{"formula": "initially bare bixbyite-type In2O3(111) after O → 2 Cl exchange at 5.1 O sites per nm²", "case": "simulation cell with a 1.78 nm² cross-section parallel to the surface", "xc": "r²SCAN+rVV10", "remark": "a rebuilt layer, which a real surface needn't reach; from a provisional projection", "mean Cl-In ICOHP (added Cl bonded to 3 In) [eV]": -2.59, "mean Cl-In bond order ICOBI (added Cl bonded to 3 In)": 0.35}
{"formula": "reaction Ru(EtCp)* + O* → Ru* + cyclo[C(CH2CH3)CHCH(O)CHCH]* on Ru(10-11)", "xc": "harmonic transition-state theory on r²SCAN+rVV10//rev-vdW-DF2", "remark": "the same calculation in rev-vdW-DF2 missed its lab check on barriers; the path may rise further; only an estimate, as no saddle converged", "log10 of the forward rate constant in s⁻¹ (200 °C, per site at unit coverages)": -10.1, "log10 of the forward rate constant in s⁻¹ (300 °C, per site at unit coverages)": -6.3, "log10 of the forward rate constant in s⁻¹ (400 °C, per site at unit coverages)": -3.7, "log10 of the backward rate constant in s⁻¹ (300 °C, per site at unit coverages)": 4.7}
{"formula": "a-SiO2 (normal density, bond-switching model)", "case": "one CO2 molecule, guest stationary in the most stable position of one cell, its centre 2.98 Å from the nearest atom of the empty glass, nearest guest–host pair O–O at 2.85 Å", "xc": "r²SCAN+rVV10", "remark": "the glass is a bond-switching model", "harmonic wavenumber of the guest with the glass held still (7th highest mode) [cm-1]": 70, "harmonic wavenumber of the guest with the glass held still (8th highest mode) [cm-1]": 50}
{"formula": "gas-phase dissociative electron attachment e⁻ + Hf(NMe2)2(OH) → Hf(NMe2)2⁻ + OH", "xc": "PBE0-D3(BJ)//ωB97X-D3(BJ)", "remark": "not checked against measurements", "thermochemical threshold energy at 0 K [eV]": 5.35}
{"formula": "Al", "sg": "Fm-3m", "case": "freestanding 0.71 nm thick membrane with (110) surface orientation, made, 5-monolayer film, J ∥ [1-10], 300 K", "xc": "RPBE on rescaled r²SCAN geometries", "remark": "not checked against measurements", "ballistic conductance per width (Fermi level shifted by -0.2 eV) [G₀/nm]": 12.4, "ballistic conductance per width (Fermi level shifted by -0.1 eV) [G₀/nm]": 12.1, "ballistic conductance per width (Fermi level shifted by +0.1 eV) [G₀/nm]": 12.9, "ballistic conductance per width (Fermi level shifted by +0.2 eV) [G₀/nm]": 13.5}
{"formula": "freestanding (101)-oriented tetragonal HfO2 (P42/nmc) thin film with a thickness of 5 cation layers", "case": "Miller indices referred to a 3.6 × 3.6 × 5.2 Å cell, NH substituted for O, 4 per 45 Å² surface cell on each side", "xc": "r²SCAN+rVV10", "remark": "not checked against measurements; it may have no barrier to the lower form; only metastable", "effective coordination number in cation layer 1 (counted from the surface, mean of both faces)": 6.5, "effective coordination number in cation layer 2 (counted from the surface, mean of both faces)": 7.2, "effective coordination number in cation layer 3 (counted from the surface, mean of both faces)": 7.0}
{"formula": "Al3Ti", "sg": "I4/mmm", "case": "Si-for-Ti substitution, tetragonal D0_22-ordered, space group I4/mmm (No. 139)", "xc": "DFT (r2SCAN)", "relaxation volume (256-site supercell) [Å³]": 1.5, "distance from the defect atom to the nearest Al atom [Å]": 2.72, "Bader charge of the Si defect atom [e]": -1.26}
{"formula": "SrZn11", "sg": "I41/amd", "case": "r2SCAN-relaxed structure", "xc": "LAK + Boltzmann transport with a constant mean free path", "remark": "the same calculation in r2SCAN missed its lab check; the mean Hall coefficient's sign depends on the scattering that is assumed", "ordinary weak-field Hall coefficient at 295 K (negative if electron-like) (field along a) [×10⁻¹⁰ m³/C]": 2.53, "ordinary weak-field Hall coefficient at 295 K (negative if electron-like) (field along c) [×10⁻¹⁰ m³/C]": 0.260, "ordinary weak-field Hall coefficient at 295 K (negative if electron-like) (averaged over directions) [×10⁻¹⁰ m³/C]": 1.77}
{"formula": "the gas-phase dissociative ionization e⁻ + TeH(NHMe) → Te(NHMe)⁺ + H + 2 e⁻", "xc": "PBE0-D3(BJ)//ωB97X-D3(BJ)", "remark": "not checked against measurements; a ground state's spin is unsure", "thermochemical threshold energy at 0 K [eV]": 10.23}
{"formula": "Lu4Ru7Ge6", "sg": "Im-3m", "case": "r2SCAN structure", "xc": "HSE06 + Boltzmann transport with a constant relaxation time", "remark": "the same calculation in r2SCAN missed its lab check on Hall coefficients for a constant mean free path; the mean Hall coefficient's sign depends on the scattering that is assumed", "ordinary weak-field Hall coefficient at 295 K (negative if electron-like) [×10⁻¹⁰ m³/C]": 0.319}
{"formula": "amorphous In-Ga-Zn oxide (In:Ga:Zn = 4:2:3)", "case": "In atom (bonded to 6 O; to 5 O without the defect; 4.00 Å from the defect) at an O vacancy holding two H (charge 0; as two H on metals; the missing O was bonded to 3 In; nearest metals In at 2.0 Å, In at 2.2 Å, In at 2.3 Å, Ga at 3.0 Å and Zn at 3.1 Å)", "xc": "HSE06 on r²SCAN geometries", "remark": "such values missed their lab check, which had only other elements; a learned potential made the glass", "quadrupole coupling C_Q of ¹¹⁵In [MHz]": -298}
{"formula": "reaction MoHCl2(g) + e⁻ → MoCl2⁺(g) + H(g) + 2e⁻", "xc": "r²SCAN-D4//ωB97X-D3(BJ)", "remark": "not checked against measurements", "thermochemical threshold energy at 0 K [eV]": 11.01}
{"formula": "the reaction CH3N(CH)CCH* → CH3NCCH* + CH* on Al/Co-terminated CoAl(110)", "xc": "optB88-vdW//rev-vdW-DF2", "remark": "not checked against measurements", "reaction energy (each species adsorbed separately) [eV]": -0.15}
{"formula": "orthorhombic Pca2₁ Hf0.75Zr0.25O2", "case": "fully relaxed, single Hf24Zr8O64 SQS", "xc": "r²SCAN+rVV10", "lattice constant a [Å]": 5.241, "lattice constant b [Å]": 5.029, "lattice constant c [Å]": 5.053}
{"formula": "gas-phase protolysis WH2Cp2 + HCOOH → WH(HCOO)Cp2 + H2", "xc": "ωB97X-D3(BJ)", "W-H distance (reacting bond in the first reactant) [Å]": 1.70, "W-H Mayer bond order (reacting bond in the first reactant)": 0.90, "Hirshfeld charge on the W in the first reactant [e]": 0.17, "H-O distance (reacting bond in the second reactant) [Å]": 0.97, "H-O Mayer bond order (reacting bond in the second reactant)": 0.95}
{"formula": "diamond cubic Si", "sg": "Fd-3m", "case": "Se–vacancy pair, M_tot = 1 μ_B at q = +1, M_tot = 2 μ_B at q = 0", "xc": "DD-r²SCAN", "remark": "the spin is unsure; the carrier changes its orbital on the way; such barriers missed their lab check, and real ones can be far lower", "Marcus capture barrier (electron capture at charge +1) [eV]": 0.23, "Marcus capture barrier (hole capture at charge 0) [eV]": 0.10}
{"formula": "InGaZnO4 in a low-density amorphous state at 4.75 g/cm³", "case": "O atom (bonded to 2 In and 1 Ga; 3.41 Å from the defect) at an O vacancy (charge +2; the missing O was bonded to 2 In and 1 Ga; nearest metals Ga at 2.0 Å, In at 2.4 Å, Zn at 2.8 Å, Ga at 2.8 Å and In at 2.8 Å)", "xc": "HSE06 on r²SCAN geometries", "remark": "such values missed their lab check; a learned potential made the glass; includes a lasting rearrangement of the glass; the sign means little, as η is near 1", "quadrupole coupling C_Q of ¹⁷O [MHz]": -4.52}
{"formula": "gaseous COBr⁺", "case": "singlet, cation of: bromooxocarbon", "xc": "ωB97X-D3(BJ)", "harmonic wavenumber (mode 1 of 4 in ascending order) [cm-1]": 452, "harmonic wavenumber (mode 2 of 4 in ascending order) [cm-1]": 452, "harmonic wavenumber (mode 3 of 4 in ascending order) [cm-1]": 629, "harmonic wavenumber (mode 4 of 4 in ascending order) [cm-1]": 2340}
{"formula": "carbon-doped Hf0.5Zr0.5O2 in the polar Pca2_1 phase, C on 12.5% of cation sites", "case": "cell and ions relaxed to zero stress, single Hf14Zr14C4O64 SQS cell, single-domain state, 1 along the long axis, 3 along P measured from the fluorite phase", "xc": "hybrid DFT (HSE06)", "remark": "not checked against measurements", "piezoelectric constant e31 [C/m²]": -0.70, "piezoelectric constant e32 [C/m²]": -1.27, "piezoelectric constant e15 [C/m²]": -0.21, "piezoelectric constant e24 [C/m²]": 0.35}
{"formula": "a-Si3N4 surface bearing 4.3 NH2 groups and 4.3 NH groups per nm²", "case": "reaction N-H* + Ru(chd)(CO)3 → N-Ru(CO)3(chd·H)* (Ru(chd)(CO)3 = tricarbonyl(1,3-cyclohexadiene)ruthenium), cell footprint 1.16 nm², gas pressure set to 10 Pa", "xc": "transition-state theory on optB88-vdW//r²SCAN+rVV10", "remark": "r2SCAN+rVV10 missed its lab check on sticking probabilities; a lower path may exist; its edge-sharing tetrahedra may be unusually reactive; one patch of a glass that a learned potential made; the product can fall back, so it assumes a further step that takes 1 s; the slab has a lower form; with estimated vibrations", "log10 of the net rate per site in s⁻¹, ignoring competing reactions (150 °C)": -18.0, "log10 of the net rate per site in s⁻¹, ignoring competing reactions (250 °C)": -17.1, "log10 of the net rate per site in s⁻¹, ignoring competing reactions (350 °C)": -16.6, "log10 of the net rate per site in s⁻¹, ignoring competing reactions (450 °C)": -16.2}
{"formula": "isolated neutral S–Sr atom pair", "case": "lowest-energy spin-unrestricted solution found", "xc": "scalar-relativistic ωB97M-V", "remark": "unlike r2SCAN's", "net number of unpaired spins (1.2 Å apart)": 0.00, "net number of unpaired spins (1.4 Å apart)": 0.00}
{"formula": "Hf(NMe2)4 on the clean Ti(0001) surface", "case": "coverage 0.84 × 10¹⁴ cm⁻², molecular state", "xc": "rev-vdW-DF2", "remark": "the same calculation in r2SCAN+rVV10 missed its lab check; the program warned about an electronic state; may include a change of the slab's magnetic state; at best metastable, as a reacted form is lower in r2SCAN+rVV10", "adsorption energy (negative if bound) [eV]": -3.37}
{"formula": "In4LaNi", "sg": "Cmcm", "case": "at the r2SCAN equilibrium geometry, lattice constants ordered a < c < b", "xc": "r²SCAN + Boltzmann transport with a constant mean free path", "remark": "not checked against measurements", "transverse orbital magnetoresistance Δρ/ρ (averaged over three axes, with field times mean free path at 100 T nm) [%]": 3.0, "transverse orbital magnetoresistance Δρ/ρ (averaged over three axes, with field times mean free path at 1000 T nm) [%]": 60, "longitudinal orbital magnetoresistance Δρ/ρ (averaged over three axes, with field times mean free path at 100 T nm) [%]": 1.5, "longitudinal orbital magnetoresistance Δρ/ρ (averaged over three axes, with field times mean free path at 1000 T nm) [%]": 21}
{"formula": "3C-CSi", "case": "interstitial Fe atom, neutral charge state, spin moment 2 μB, defect density 1×10²⁰ cm⁻³", "xc": "HSE06 (partly with r²SCAN force constants) + T-matrix and Boltzmann transport", "remark": "the same calculation in r2SCAN missed its lab check; leaves out scattering by the defect's spin or reorientation; may not be converged in the phonon mesh; from a small supercell, whose images affect the defect strongly", "lattice thermal conductivity at 300 K (free paths limited by boundaries to 20 nm) [W/(m K)]": 28.1, "lattice thermal conductivity at 300 K (free paths limited by boundaries to 100 nm) [W/(m K)]": 56.3, "lattice thermal conductivity at 300 K (free paths limited by boundaries to 1000 nm) [W/(m K)]": 88.8}